Computed values

| Formula | Symmetry | Functional | Result |
|---|---|---|---|
| Y3CuSnS7 | P63 | Boltzmann equation in the hybrid HSE06 | ratio of coherences' conductivity κ_C to total lattice thermal conductivity at 300 K (Boltzmann equation, HSE06) 16.89 %; lattice thermal conductivity anisotropy κ_max/κ_min at 300 K (HSE06) 1.2; smallest eigenvalue of the HSE06 κ_l tensor at 300 K 1.15 W/m-K; HSE06 average phonon linewidth-to-frequency ratio at 300 K 2.3 %; HSE06-BTE ⟨κ_l⟩ at 300 K 1.25 W/m-K |
| GdCuO2 | Pnma | Boltzmann equation in the hybrid HSE06 | ratio of coherences' conductivity κ_C to total lattice thermal conductivity at 300 K (Boltzmann equation, HSE06) 2.45 %; mode-averaged relative phonon linewidth ⟨Γ/ω⟩ (HSE06 + BTE, 300 K) 1.82 % |
| MgGeN2 | P41212 | Boltzmann equation in the hybrid HSE06 | ratio of coherences' conductivity κ_C to total lattice thermal conductivity at 300 K (Boltzmann equation, HSE06) 0.50 %; lattice thermal conductivity anisotropy ratio κ_max/κ_min at 300 K (BTE, HSE06) 1.16; smallest eigenvalue of the HSE06 κ_l tensor at 300 K 47.6 W/m-K; mode-averaged relative phonon linewidth ⟨Γ/ω⟩ (HSE06 + BTE, 300 K) 0.52 %; HSE06-BTE ⟨κ_l⟩ at 300 K 50.16 W/m-K |
| LaTa3O9 | Pnma | Boltzmann equation in the hybrid HSE06 | ratio of coherences' conductivity κ_C to total lattice thermal conductivity at 300 K (Boltzmann equation, HSE06) 24.00 %; mode-averaged relative phonon linewidth ⟨Γ/ω⟩ (HSE06 + BTE, 300 K) 2.70 % |